r²SCAN predicts that orthorhombic N$_2$O$_3$Ti$_3$ in Cmcm, no. 63 has a rms displacement at 298 K (Ti, a) of 0.064 Å, a rms displacement at 298 K (Ti, b) of 0.061 Å, a rms displacement at 298 K (Ti, c) of 0.065 Å, a rms displacement at 298 K (O, a) of 0.100 Å, a rms displacement at 298 K (O, b) of 0.073 Å and a rms displacement at 298 K (O, c) of 0.067 Å.